Simulation summary

r2SCAN+rVV10 gives O₃/Cl-covered GaN(0001), 3 Cl per 4 top Ga (molecular adsorption, coverage 0.95 nm⁻²) (remark: distant slab atoms move, so it may depend on the cell's size; the slab has an unscreened polarization field; at best metastable, as a reacted form is lower in r2SCAN+rVV10) a shortest bond from adsorbate O to surface Ga of 1.99 Å and a largest change in O-O bond length on adsorption of 0.101 Å.